Simulation summary

NaInSnTe4 (space group I-4, no. 82) | HSE06 | heat of formation: -0.5 eV atom⁻¹
ScSb3S3Te3 (space group Pm) | rev-vdW-DF2 (remark: doubtful: the gap is so narrow that the bands may be inverted) | effective mass of electrons: 0.63 m0
Hf2V3Rh (space group R-3m) | r2SCAN+SOC | heat of formation: -0.4 eV atom⁻¹
Zr2Al2C3 (space group C2/m, no. 12) | MACE-MPA-0 (machine-learned potential) (remark: without LO-TO splitting) | ω_max(Γ): 693 1/cm
PdCu4 (space group P42/m), +1.2% biaxial strain in the (001) plane | GGA-PBEsol | mean density of states in a window of roughly ±0.4 eV centred on EF: 0.316 states/eV per atom | strain energy per atom: 1.292 meV per atom | direction-averaged in-plane stress σip (positive for tension): 1.595 GPa
Hg7Cu (space group Cmmm, no. 65) | AM05 | mean density of states in a window of roughly ±0.2 eV centred on EF: 0.315 states/eV per atom
VRuCrPt (space group Pmmm, no. 47) | GGA-PBEsol | calculated VBM–CBM gap: 0.0 eV
SrLa4Mg (space group P4/mmm, no. 123) | WC | minimum optical phonon frequency ω_min at the Γ point (imaginary modes negative): 42.55 1/cm
PbGe3SSe3 (space group Cm, no. 8) | PET-OMat-S (machine-learned potential) | B0: 31 GPa
TiPt8 (space group I4/mmm, no. 139), ε_[001] = +1%, uniaxial | PET-OMat-S (machine-learned potential) | strain energy per atom: 0.640 meV per atom | longitudinal stress in uniaxial tension (+) or compression (−): 1.326 GPa
In3Al2As2Sb3 (space group Cm), +2% biaxial strain in the (001) plane | HSE06 | calculated lowest direct band-gap energy E_dir: 0.718 eV | strain energy per atom: 7.427 meV per atom | direction-averaged in-plane stress σip (positive for tension): 1.825 GPa
Ba2Ag4CuGe3 (space group P-4m2, no. 115), (001) plane strained biaxially by +1.5% | SCAN (remark: doubtful) | mean density of states in a window of roughly ±0.2 eV centred on EF: 0.386 states/eV per atom
Ca5Bi2O2 (space group P4/mmm), +2.4% biaxial strain in the (001) plane | GW (G₀W₀@HSE06) | calculated VBM–CBM gap: 2.3 eV
HfAlGa2 (space group P4/mmm, no. 123) | r²SCAN | heat of formation: -0.4 eV atom⁻¹
HfNb2Si3Ge3 (space group C2) | SevenNet-l3i5 (machine-learned potential) | GH: 80.85 GPa | E_Hill: 201.4 GPa | Poisson's ratio (Voigt–Reuss–Hill average): 0.246 | longitudinal sound velocity vl (polycrystalline): 5.583 km s⁻¹ | vt (polycrystal): 3.241 km s⁻¹ | elastic-constant Debye temperature TD: 425.1 K
La2Cd2Ge (space group Cmcm), +0.75% uniaxial strain along [100] | r²SCAN | mean atomic volume: 29 Å3/atom